DFT results

formula; symmetry; system; method; remark; result
NiSi2; Fm-3m; Cr substituting for Ni, 1 in 16; HSE12s; doubtful; density of states within about 0.4 eV of the Fermi level 0.212 states/eV per atom
tetragonal gold indium tin antimonide Au₄In₂SnSb; I4/mmm, No. 139; Pb incorporated on the Sn sublattice, substituted fraction x = 1/4; HSE12; -; density of states within about 0.4 eV of the Fermi level 0.335 states/eV per atom
SrNi2Ge; P63/mmc; neutral Ni vacancy, 32-atom cell, from the pure elements; PBEsol; -; formation energy 0.65 eV
tetragonal zirconium titanium silicide ZrTiSi(1 0 0); P4/nmm, No. 129; 7.5 Å thick film; r2SCAN; -; density of states within about 0.2 eV of the Fermi level 1.130 states/eV per atom
KGa3; F222; Sn substituting for Ga (4-fold site), 1 in 18; PET-OMat-S+D3(BJ) (machine-learned potential); -; substitution energy 0.31 eV
SrSnS3; Cmcm; neutral S interstitial, 30-atom cell, from the pure elements; rev-vdW-DF2; doubtful: it includes the strain energy of another functional's geometry; formation energy 1.21 eV
Nb2Rh5Pt5; C2/m; (100) surface, 5.2 Å film; HISS; -; work function 4.73 eV
tetragonal In₂GeTe(1 1 0); I4̄2d, No. 122; 4.5 Å thick film; PBEsol; -; surface energy 0.38 J/m²
Sc10FeRu; P-1; -; r2SCAN+rVV10; -; formation energy -0.10 eV per atom
W3Se2Te4; P-6m2; -; r2SCAN+rVV10; -; "lattice constant a 3.451 Å; lattice constant c 21.54 Å"
tetragonal TlHBr₂; I4/mcm, No. 140; -; HSE06; -; volume 29.5 Å³ per atom
CaPtGa2; Cmcm; (010) surface, 15.1 Å film; HSE06; -; work function 2.79 eV
monoclinic calcium manganese chloride CaMnCl₆; C2, No. 5; -; HSE06; -; calculated band gap 2.03 eV
tetragonal barium gold tin arsenide Ba₂Au₃Sn₄As; P4̄m2, No. 115; neutral Au-on-Sn antisite defect (site 1 of 3), supercell size: 30 atoms, reference: pure elements; PET-OMAD-S (machine-learned potential); -; formation energy 0.60 eV
trigonal platinum palladium telluride PtPd₃Te₈(101̄0); P3̄m1, No. 164; 10.5 Å thick film; r2SCAN; -; "mean distance to the nearest neighbour 2.664 Å; distance between the film's outermost nuclei 9.283 Å; shortest distance between two atoms 2.655 Å"
monoclinic indium aluminum phosphide In₂AlP₃(0 1 0); Cm, No. 8; 12.2 Å thick film; HSE12; -; electron affinity 3.89 eV
CsRb2IrO4; I-4m2; neutral O interstitial, 32-atom cell; HISS; -; "calculated widest gap near the Fermi level 2.516 eV; calculated gap between filled and empty levels 2.516 eV; net spin moment of the cell 8 μB; largest spin moment on one atom 0.845 μB"
triclinic W₃MoS₃Te₅; P1, No. 1; neutral H interstitial defect, supercell size: 24 atoms, reference: pure elements; r2SCAN+rVV10; -; formation energy 0.82 eV
tetragonal thallium palladium copper fluoride Tl₂PdCuF₆; I4/mmm, No. 139; neutral F self-interstitial, supercell size: 30 atoms, reference: pure elements; WC; doubtful: it includes the strain energy of another functional's geometry; formation energy -0.16 eV
rhombohedral AISe; R3̄m, No. 166; Pt incorporated on the Ag sublattice, substituted fraction x = 1/7; PBEsol; -; density of states within about 0.4 eV of the Fermi level 0.301 states/eV per atom
monoclinic rubidium sodium copper arsenide RbNaCuAs; P2₁/m, No. 11; -; PBEsol; doubtful; static dielectric constant 13.3
tetragonal Sc-Ir-Ni compound Sc₃Ir₂Ni(1 0 1); P4/mmm, No. 123; 12.0 Å thick film; r2SCAN; -; calculated band gap 0.00 eV
tetragonal Mg-Ag-Zn compound MgAgZn₂(1 0 0); I4̄m2, No. 119; 8.2 Å thick film; HISS; doubtful: it includes the strain energy of another functional's geometry; surface energy 0.93 J/m²
tetragonal rhenium gallium silicide ReGaSi(1 1 0); P4/nmm, No. 129; 4.5 Å thick film; HSE06; -; work function 4.42 eV
orthorhombic samarium silver silicide SmAg₂Si₂; Fmmm, No. 69; Sc incorporated on the Sm sublattice, substituted fraction x = 1/6; PBEsol; -; "density of states within about 0.4 eV of the Fermi level 1.469 states/eV per atom; spin polarisation near the Fermi level 15.97 %; net spin moment of the cell 5.642 μB; largest spin moment on one atom 5.550 μB"
orthorhombic magnesium carbodiimide; Pnma, No. 62; O incorporated on the N sublattice (site 2 of 2), substituted fraction x = 1/16; SevenNet-0 (machine-learned potential); -; substitution energy -2.25 eV
tetragonal calcium copper aluminum sulfide CaCu₂AlS₄; I4̄2m, No. 121; neutral S-on-Al antisite defect, supercell size: 32 atoms, reference: pure elements; r2SCAN; -; formation energy 5.00 eV
hexagonal Nb₂BAs(112̄0); P6₃/mmc, No. 194; 8.4 Å thick film; HSE06; -; work function 4.13 eV
CeCr4Mn3O12; Im-3; neutral Cr-on-Mn antisite, 40-atom cell; PBEsol; not the ground state; "density of states within about 0.4 eV of the Fermi level 0.586 states/eV per atom; spin polarisation near the Fermi level -44.28 %; net spin moment of the cell 45.84 μB; largest spin moment on one atom 3.246 μB"
monoclinic hafnium tantalum niobium carbide Hf₃TaNb₂C₆(0 1 0); C2/m, No. 12; 14.4 Å thick film; HSE06; -; calculated band gap 0.00 eV
trigonal lead cobalt fluoride PbCo₂F₆; P3̄1m, No. 162; neutral Pb self-interstitial, supercell of 27 atoms; PBEsol; -; largest shift of a host atom 1.423 Å
orthorhombic Ga₃AlP₃Sb; Amm2, No. 38; Sn incorporated on the Al sublattice, substituted fraction x = 1/4; SevenNet-l3i5 (machine-learned potential); -; substitution energy 1.01 eV